Simulation summary

G0W0 from r2SCAN, before the exciton run on ilmenite-type TiSnO3 [R-3] finished: calculated fundamental gap from G0W0 without electron–hole interaction = 2.51 eV
G0W0 from r2SCAN, before the exciton run on Al1 Cs1 Se2 [C2/c] finished: calculated fundamental gap from G0W0 without electron–hole interaction = 4.75 eV
G0W0 from r2SCAN, before the exciton run on As3 In1 O9 [R-3m] finished: calculated fundamental gap from G0W0 without electron–hole interaction = 4.81 eV
G0W0 from r2SCAN, before the exciton run on H2SiCO [Pnma] finished: calculated fundamental gap from G0W0 without electron–hole interaction = 7.47 eV
G0W0 from r2SCAN, before the exciton run on O3 Sn2 [R-3] finished: calculated fundamental gap from G0W0 without electron–hole interaction = 4.01 eV
G0W0 from r2SCAN, before the exciton run on natroxalate (Na2C2O4) finished: calculated fundamental gap from G0W0 without electron–hole interaction = 7.54 eV
G0W0 from r2SCAN, before the exciton run on alpha-LiAlO2 [R-3m] finished: calculated fundamental gap from G0W0 without electron–hole interaction = 10.10 eV
G0W0 from r2SCAN, before the exciton run on Ba1 F2 H1 La1 O1 [P4/nmm] finished: calculated fundamental gap from G0W0 without electron–hole interaction = 4.56 eV